Computed values

gas-phase dissociative electron attachment e⁻ + n-Si4H10 → SiH3SiHSiH2SiH3⁻ + H, parent molecule: tetrasilane | CCSD(T)//ωB97X-D3(BJ) (remark: not checked against measurements) | thermodynamic threshold energy at 0 K: 1.36 eV